{"compound": "Fe₂EuSi₂", "space_group": "#139", "system": "Hf-on-Eu substitution (Hf_{Eu}), 1 out of 5", "method": "DFT (PBEsol)", "remark": "doubtful", "DOS within ~0.4 eV of E_F [states/eV per atom]": 1.659, "spin polarization near E_F [%]": 58.77, "total spin moment per cell [Bohr magnetons]": 23.29, "maximum atom-resolved spin moment [Bohr magnetons]": 6.548}
{"compound": "PtZrSe₂Te₂", "space_group": "#164", "system": "neutral interstitial Te (Teᵢ), 24-site supercell", "method": "rVV10", "DOS within ~0.4 eV of E_F [states/eV per atom]": 0.434}